Simulation summary

- the gas-phase dissociative ionization e⁻ + SbCl2(OSiMe3) → SbCl(OSiMe3)⁺ + Cl + 2 e⁻: PBE0-D3(BJ)//ωB97X-D3(BJ) (remark: not checked against measurements) thermochemical threshold energy at 0 K 10.94 eV
- gas-phase dissociative electron attachment e⁻ + VCl3(NHtBu) → VCl2(NHtBu) + Cl⁻: B2GP-PLYP-D3(BJ)//ωB97X-D3(BJ) (remark: not checked against measurements; spin-contaminated) thermochemical threshold energy at 0 K -0.67 eV
- gas-phase dissociative electron attachment e⁻ + ZnMe(NC4H8) → ZnMe + NC4H8⁻, ligand: pyrrolidino: CCSD(T)//ωB97X-D3(BJ) (remark: not checked against measurements) thermochemical threshold energy at 0 K 2.57 eV
- the gas-phase ion-pair formation e⁻ + Ru(CO)4(py) → Ru(CO)4⁻ + pyridine⁺ + e⁻, py: pyridine: r²SCAN-D4//ωB97X-D3(BJ) (remark: not checked against measurements) thermochemical threshold energy at 0 K 7.84 eV
- gas-phase dissociative electron attachment e⁻ + Mo(NtBu)Br → Mo(NtBu)⁻ + Br: CCSD(T)//ωB97X-D3(BJ) (remark: not checked against measurements; some of this molecule's thresholds have a large triples correction) thermochemical threshold energy at 0 K 3.57 eV
- gas-phase dissociative electron attachment e⁻ + Fe(acac) → Fe + acac⁻, acac: acetylacetonato: CCSD(T)//ωB97X-D3(BJ) (remark: not checked against measurements; a ground state's spin is unsure) thermochemical threshold energy at 0 K 0.82 eV
- the gas-phase dissociative ionization e⁻ + Ti(CH2Ph)Cl3 → TiCl3 + CH2Ph⁺ + 2 e⁻: PBE0-D3(BJ)//ωB97X-D3(BJ) (remark: not checked against measurements) thermochemical threshold energy at 0 K 9.06 eV
- gas-phase ion-pair formation e⁻ + Sn(MeCp)2 → Sn(MeCp)⁺ + MeCp⁻ + e⁻: PBE0-D3(BJ)//ωB97X-D3(BJ) (remark: not checked against measurements) thermochemical threshold energy at 0 K 6.10 eV
- the gas-phase dissociative electron attachment e⁻ + ScPhCl2 → ScCl2 + Ph⁻: CCSD(T)//ωB97X-D3(BJ) (remark: not checked against measurements) thermochemical threshold energy at 0 K 2.78 eV
- the gas-phase dissociative electron attachment e⁻ + GeMe(OMe)2 → GeMe(OMe)⁻ + OCH3: CCSD(T)//ωB97X-D3(BJ) (remark: not checked against measurements) thermochemical threshold energy at 0 K 1.83 eV
- gas-phase dissociative ionization e⁻ + CuCp(CO) → CuCp + CO⁺ + 2 e⁻: CCSD(T)//ωB97X-D3(BJ) (remark: not checked against measurements) thermochemical threshold energy at 0 K 16.10 eV
- gas-phase dissociative ionization e⁻ + SeCl(OtBu) → SeCl⁺ + OtBu + 2 e⁻: PBE0-D3(BJ)//ωB97X-D3(BJ) (remark: not checked against measurements) thermochemical threshold energy at 0 K 11.58 eV